According to PBE, Au substituting for Pt (next to 4 Mn, 6 Ni and 2 Pt) in MnFePtNi5 (Pmm2) (1 in 4) has a unit-cell edge length a of 3.654 Å, a length of lattice vector b of 7.246 Å, a unit-cell parameter c of 7.276 Å, a ⟨d_NN⟩ (dopant site, 12-fold coordination) of 2.672 Å and a lattice volume change on a per-atom basis of 0.626 %.